DFT results

rhombohedral strontium fluorotitanate (SrTiF6) in R-3
functional: r2SCAN meta-GGA
crystallographic density Dx: 3.05 g/cc
ΔE vs. competing phases: 13 meV/atom
cohesive energy: 5.38 eV atom⁻¹

Cs2CaTe2 in Ibam
functional: r²SCAN+rVV10
G: 4 GPa
tensile modulus: 11 GPa

orthorhombic HfNiH3 in Cmcm, reaction: emptying_H2
functional: the RPA on a reaction (on r²SCAN's orbitals)
average H2 desorption energy for complete release (RPA): 0.47 eV per molecule

tetragonal Ti2Fe4GeSb in P4/mmm
functional: r2SCAN meta-GGA
incompressibility: 137 GPa